Simulation summary

At the B3LYP-D4/C-PCM with 12 explicit outer waters level, the aqueous species Cd(C₆H₅O₇)(H₂O)₅⁻ (capped trigonal prismatic, singlet, ligand bound by 1 alcohol OH and 1 carboxyl O, protonated at coordinated alcohol O; ligand, in any protonation state: citrate) shows a mean length of the Cd–O bonds to the ligand's carboxyl donors of 2.262 Å, a mean bond length from Cd to the ligand's alcohol OH of 2.564 Å, a mean Cd–O(H2O) bond length of 2.403 Å, a number of H-bonds donated by the solute to the outer waters of 7 and a number of hydrogen bonds accepted from outer-sphere water molecules of 11.